DFT results

At the one-shot HSE06 on r²SCAN+rVV10 orbitals and geometries level, a free-standing α-Ga₂O₃(101̄0) thin film (corundum, R3̄c, 3 cation layers) (indexed on a 5.0 × 5.0 × 13.4 Å cell, bare) (remark: not checked against measurements) shows a polymorph energy difference, parent bulk minus β (C2/m) of 72.4 meV per cation.